First-principles data

| Compound | Space group | Case | Functional | Remark | Result |
|---|---|---|---|---|---|
| SiC | #216 | interstitial C at the C core of the Lomer edge dislocation, Burgers vector 1/2⟨110⟩, line along ⟨110⟩, glide plane (001), core structure: 5/7 ring, one defect per 12.3 Å of line | HSE06 on r2SCAN geometries | the same calculation in r2SCAN missed its lab check in Si; may be much too strong, as the cell's other dislocations add to the shear; the crystal between the cell's cores is strongly sheared | dislocation binding energy of the defect with charge +1, positive if attractive 2.77 eV; dislocation binding energy of the defect with charge +2, positive if attractive 2.78 eV; dislocation binding energy of the defect with charge 0, positive if attractive 3.24 eV |
| InP | #216 | Be on In's site at the P core of the Lomer edge dislocation, Burgers vector 1/2⟨110⟩, line along ⟨110⟩, glide plane (001), core structure: 5/7 ring, one defect per 16.7 Å of line | dielectric-dependent r2SCAN hybrid on r2SCAN geometries | the same calculation in r2SCAN missed its lab check in Si; includes the potential of a charged line, which depends on the cell; the crystal between the cell's cores is strongly sheared | dislocation binding energy of the defect with charge -1, positive if attractive 0.91 eV |